Q: What does harmonic transition-state theory on RPBE//rev-vdW-DF2 give for MoO2(CH3)Cl* + H* -> MoO2Cl* + CH4* on Mo (110) (remark: the saddle is only one stage's, and another may be higher; DFT didn't follow the whole path)?
A: The log₁₀(k1/s⁻¹), forward step, per site with θ = 1 for each adsorbed reactant, T = 200 °C is 5.3, the log₁₀(k1/s⁻¹), forward step, per site with θ = 1 for each adsorbed reactant, T = 300 °C is 6.8, the log₁₀(k1/s⁻¹), forward step, per site with θ = 1 for each adsorbed reactant, T = 400 °C is 7.8 and the log10 of the reverse rate constant in s⁻¹ at 300 °C, per site at unit coverages is 2.9.

Q: What does RPBE//rev-vdW-DF2 give for the reaction Ru(tmm)(CO)2* → Ru(tmm)(CO)* + CO* on Ru(10-11) (tmm: trimethylenemethane) (remark: this method puts whole depositions too far uphill)?
A: The ΔE of reaction with adsorbates at infinite separation is -0.53 eV.

Task: estimate the r2SCAN+rVV10 result for one Bi atom on free-standing monolayer 1T-SnS2 with two S vacancies, one in each face and as close as they can be (at the transition state for passing through).
Answer: atom–sheet distance, measured from the sheet's mid-plane 0.38 Å, QB(Bi) 0.42 e, minimum Bi–Sn distance 2.87 Å and deformation energy, E_def, of the 2D sheet 2.74 eV

Task: estimate the PBE0-D3(BJ)//ωB97X-D3(BJ) result for electron-impact dissociative attachment of CFClBrI gas forming CFBrI and Cl⁻ (remark: not checked against measurements).
Answer: thermodynamic threshold energy at 0 K -0.46 eV

Q: What does B2GP-PLYP-D3(BJ)//ωB97X-D3(BJ) give for electron-impact dissociative attachment of GaClBr gas forming GaCl and Br⁻ (remark: not checked against measurements)?
A: The thermodynamic threshold energy at 0 K is -1.73 eV.

Q: What does DFT-HSE06 give for As on Te's site in free-standing monolayer 2H-MoTe2 (remark: a lower bound, as the guest's own compounds aren't counted; not checked against measurements)?
A: The Mo-rich formation energy for charge state q = 0, with arsenic supplied from solid As is 0.48 eV and the Te-rich formation energy for charge state q = 0, with arsenic supplied from solid As is 0.98 eV.

Q: What does r2SCAN-D4//ωB97X-D3(BJ) give for the gas-phase dissociative ionization e⁻ + tBuCOOH → tBu + HOCO⁺ + 2 e⁻ (parent molecule: pivalic acid)?
A: The thermodynamic threshold energy at 0 K is 11.58 eV.

Task: estimate the BEEF-vdW on rev-vdW-DF2 geometries result for an ordered monolayer of the phosphonic acid C12H27O3P (R-PO(OH)2 → RPO3H* + H*, R = dodecyl, H* on a surface anion) on bare rutile TiO2(110) (remark: not checked against measurements; sensitive to the slab's thickness; a small difference, which magnifies errors; at one density or more, not every molecule is bonded to the surface; at one density or more, protons moved, so the layer isn't quite the equation's product).
Answer: energy change per molecule added on taking the packing density from 3.49 to 5.23 per nm² (negative if energy is released) -0.8 eV

Task: estimate the binary-encounter-Bethe (BEB) theory on Hartree-Fock orbitals with an ωB97M-V threshold result for gaseous BMe2(NCO) (name: (isocyanato)dimethylborane) (remark: not checked against measurements).
Answer: peak electron-impact TICS 11.3 Å² and electron energy E_max at peak ionization cross section 82 eV

Q: What does HSE06 on r2SCAN geometries give for an O atom (bonded to 1 In and 3 Zn; to 1 In and 2 Zn without the defect; 2.49 Å from the defect) at interstitial H (charge +1; as a hydroxyl; nearest metals Ga at 2.5 Å, In at 2.7 Å, Zn at 3.0 Å, In at 3.2 Å and Ga at 3.6 Å) in amorphous InGaZnO4 (cooled at 270 K/ps) (remark: such values missed their lab check; a learned potential made the glass)?
A: The ¹⁷O NMR quadrupolar coupling parameter C_Q is 3.51 MHz.

Q: What does transition-state theory with Eckart tunneling on PW6B95-D3(BJ)//ωB97X-D3(BJ) give for the gas-phase protolysis Al(CH3)2Cl + HCOOH → Al(HCOO)(CH3)2 + HCl (remark: the same calculation in ωB97M-V missed its lab check on rates; overstated, as the saddle lies below the reactants)?
A: The common logarithm of the high-pressure limiting rate coefficient in cm³ molecule⁻¹ s⁻¹ at 100 °C is -12.3, the common logarithm of the high-pressure limiting rate coefficient in cm³ molecule⁻¹ s⁻¹ at 200 °C is -12.7, the common logarithm of the high-pressure limiting rate coefficient in cm³ molecule⁻¹ s⁻¹ at 300 °C is -12.8 and the common logarithm of the high-pressure limiting rate coefficient in cm³ molecule⁻¹ s⁻¹ at 400 °C is -12.9.

Task: estimate the rev-vdW-DF2//PBE0-D3(BJ) result for the gas-phase reaction Al(CH2CHCH2)(N(CH3)2)2 → Al(N(CH3)2) + CH3N(CH3)CH2CHCH2 (remark: not checked against measurements).
Answer: ΔH_rxn at 298 K 194.2 kJ/mol